First-principles data

FrOsF6 (R-3m)
functional: r2SCAN+rVV10
calculated Eg: 2.13 eV

Co2TaSi2 (Fmmm)
functional: SCAN
near-Fermi-level density of states (DOS, window half-width ≈ 0.4 eV): 0.442 states/eV per atom

ordered Al0.25Ga0.75Se (C2)
functional: DFT (r2SCAN)
mean bond length between the Se site and its 4 nearest neighbours: 2.648 Å

ordered In0.75Al0.25P0.75Sb0.25 (Cm), using the Ga3AlP3Sb cell parameters
functional: HLE16
calculated lowest direct band-gap energy E_dir: 1.089 eV

BaSr5SSe3Te2 (Cm)
functional: vdW-DF-C09
remark: doubtful
conduction-band effective mass: 0.36 mₑ

Sc2ZrN3 (Immm)
functional: DFT (PBEsol)
enthalpy of formation: -2.08 eV atom⁻¹

IrRuO4 (Cmmm), superlattice with 1/1 periodicity
functional: r2SCAN+D3(BJ)
enthalpy of formation: -1.08 eV atom⁻¹

ordered Sn1.5Si1.5Pb (Amm2), external pressure of 1 GPa
functional: MACE-MPA-0 (machine-learned potential)
lowest zone-centre optic mode frequency (negative when imaginary): 22.41 cm-1

CuGeF6 (P-1)
functional: DFT (r2SCAN)
remark: without LO-TO splitting
top zone-centre optical mode: 658 cm-1

FeCoSn2Si2 (C2)
functional: DFT (PBEsol)
near-Fermi-level density of states (DOS, window half-width ≈ 0.4 eV): 0.715 states/eV per atom
Hill shear modulus: 81.77 GPa
E_VRH: 207.6 GPa
frequency of the highest optical mode at Γ in the computed cell: 313.8 cm-1
Hill-averaged Poisson ratio: 0.269
polycrystalline P-wave velocity: 5.833 km/s

NaCuHgSnSe4 (I-4), -2.4% biaxial strain in the (110) plane
functional: DFT (r2SCAN)
calculated Eg: 0.24 eV

RuHCl6 (C2/m), at 2 GPa
functional: rVV10
total magnetic moment per atom: 0.00 μB/atom